Calculated properties

We ran r²SCAN+rVV10 on an antiparallel bilayer of CdI2-type ZnBr2 on ZrS2 sliding from AbC AcB to AbC BaC stacking (sites lettered from the bottom, anions in capitals, strained to a common lattice) (remark: not checked against measurements) and found that its interlayer sliding barrier, starting from the AbC AcB stacking is 16.35 meV per unit cell, its sliding energy barrier per unit area, starting from AbC AcB stacking is 1.383 meV Å⁻² and its interlayer sliding barrier, starting from the AbC BaC stacking is 7.07 meV per unit cell.

We ran r²SCAN+rVV10 on a bilayer of BiTeI (Te-Bi-I from the bottom) sliding from AbC AcB to AbC BaC stacking (sites lettered from the bottom, anions in capitals) (remark: not checked against measurements) and found that its interlayer sliding barrier, starting from the AbC AcB stacking is 18.58 meV per unit cell and its max. interlayer shear stress τ_max leaving AbC BaC stacking order is 251 MPa.

When a bilayer of BiTeCl (Te-Bi-Cl from the bottom) sliding from AbC AbC to AbC BcA stacking (sites lettered from the bottom, anions in capitals) is calculated with r²SCAN+rVV10 (remark: not checked against measurements), the sliding barrier starting from the AbC BcA stacking configuration is 20.24 meV per unit cell and the maximum lateral shear stress between the layers, starting from AbC AbC stacking is 279 MPa.

We ran optB86b-vdW on a bilayer of MoSSe (S-Mo-Se from the bottom) on MoSSe (Se-Mo-S from the bottom) sliding from AbA BcB to AbA CaC stacking (under a vertical pressure of 4 GPa, sites lettered from the bottom, anions in capitals) (remark: not checked against measurements; sensitive to the choice of valence shells) and found that its energy barrier to lateral sliding of the layers is 40.51 meV per unit cell, its energy barrier per unit area for interlayer sliding is 4.496 meV Å⁻² and its τ_max for interlayer sliding is 1210 MPa.